First-principles data

When the (001) surface plane of monoclinic GeSiO4 (#4) (21.1 Å thin film) is calculated with DFT (PBEsol), the mean distance to the nearest neighbour is 1.653 Å, the distance between the film's outermost nuclei is 20.65 Å and the shortest distance between two atoms is 1.619 Å. When the (001) surface plane of orthorhombic NbIrSi (#62) (7.3 Å thin film) is calculated with DFT (PBEsol), the mean distance to the nearest neighbour is 2.465 Å, the distance between the film's outermost nuclei is 5.709 Å and the shortest distance between two atoms is 2.356 Å. When a sheet of HfSSe (C2/m) (3 layers) is calculated with r2SCAN+D3(BJ), the mean distance to the nearest neighbour is 2.573 Å, the height between the outermost atoms is 15.36 Å and the mean spacing of the layers is 6.093 Å. When the (001) surface plane of tetragonal Mg2Ag (#139) (10.1 Å thin film) is calculated with DFT (PBEsol), the mean distance to the nearest neighbour is 2.812 Å, the distance between the film's outermost nuclei is 8.334 Å and the shortest distance between two atoms is 2.798 Å. We ran PBE+D3(BJ) on a sheet of trigonal MoSSe (#164) (2-layer-thick film) and found that its mean distance to the nearest neighbour is 2.446 Å, its height between the outermost atoms is 9.407 Å and its mean spacing of the layers is 6.103 Å. When the (11-20) surface plane of hexagonal TiP (titanium monophosphide) (#194) (6.9 Å thin film) is calculated with DFT (PBEsol), the mean distance to the nearest neighbour is 2.367 Å, the distance between the film's outermost nuclei is 5.656 Å and the shortest distance between two atoms is 2.319 Å. We ran DFT (PBE) on the (100) surface plane of tetragonal CaFe2PAs (#107) (3.9 Å thin film) (remark: doubtful) and found that its mean distance to the nearest neighbour is 2.290 Å, its distance between the film's outermost nuclei is 3.633 Å and its shortest distance between two atoms is 2.156 Å. When the (100) surface plane of orthorhombic TiVO4 (#31) (8.7 Å thin film) is calculated with DFT (PBE), the mean distance to the nearest neighbour is 1.792 Å, the distance between the film's outermost nuclei is 7.582 Å and the shortest distance between two atoms is 1.749 Å. We ran DFT (PBEsol) on a (110) film of InAs (indium(III) arsenide) (thickness ≈ 11 Å, N substituted for the outermost As) and found that its mean distance to the nearest neighbour is 2.371 Å, its height between the outermost atoms is 7.341 Å and its distance from a replaced site to the nearest atom of the rest of the film is 2.130 Å. We ran DFT (PBEsol) on the (010) surface plane of monoclinic IrCu5Al4 (#12) (6.0 Å thin film) and found that its mean distance to the nearest neighbour is 2.447 Å, its distance between the film's outermost nuclei is 4.339 Å and its shortest distance between two atoms is 2.389 Å. When the (010) surface plane of monoclinic YCN (#12) (9.3 Å thin film) is calculated with r2SCAN meta-GGA, the mean distance to the nearest neighbour is 1.665 Å, the distance between the film's outermost nuclei is 7.867 Å and the shortest distance between two atoms is 1.252 Å. When a sheet of BiSbSeTe2 (R3m) (2 layers) is calculated with PBE+D3(BJ), the mean distance to the nearest neighbour is 3.013 Å, the height between the outermost atoms is 17.05 Å and the mean spacing of the layers is 9.899 Å. When a sheet of Hf2Se3S is calculated with DFT (PBE), the mean distance to the nearest neighbour is 2.615 Å, the height between the outermost atoms is 3.190 Å, the lattice constant a is 3.740 Å, the lattice constant b is 6.464 Å, the mean distance from S to its 3 nearest neighbours is 2.549 Å and the mean distance from Se to its 3 nearest neighbours is 2.686 Å. We ran DFT (PBE) on the (100) surface of BaSrHf2O6 (I-42m) (8.8 Å film) and found that its mean distance to the nearest neighbour is 2.142 Å, its distance between the film's outermost nuclei is 7.883 Å and its shortest distance between two atoms is 1.939 Å. We ran DFT (PBE) on the (001) surface plane of monoclinic NiFe (#10) (22.6 Å thin film) and found that its mean distance to the nearest neighbour is 2.488 Å, its distance between the film's outermost nuclei is 20.48 Å and its shortest distance between two atoms is 2.477 Å. When the (010) surface of TaW2Ge2Si4 (Cm) (6.9 Å film) is calculated with DFT (PBEsol), the mean distance to the nearest neighbour is 2.562 Å, the distance between the film's outermost nuclei is 5.081 Å and the shortest distance between two atoms is 2.492 Å.